Q: What does r2SCAN meta-GGA give for tetragonal CaIn3Y2 in P4/mmm?
A: The wavelength (dip in reflectance) is 720 nm and the reflectance (dip in reflectance) is 56 %.

Q: What does r2SCAN+rVV10 give for triclinic C18H8B2N4S4 in P-1?
A: The electron effective mass is 8.10 electron masses.

Task: estimate the r2SCAN meta-GGA result for hexagonal AlNi3Sc2 in P6_3/mmc.
Answer: reflectance (450 nm) 56 %, reflectance (550 nm) 61 %, reflectance (633 nm) 62 % and reflectance (650 nm) 61 %

Task: estimate the r2SCAN meta-GGA result for monoclinic Cu2Mg2Sr in C2/m.
Answer: states at the Fermi level per eV per atom of its element (Sr 4d) 0.74 and states at the Fermi level per eV per atom of its element (Cu 3d) 0.066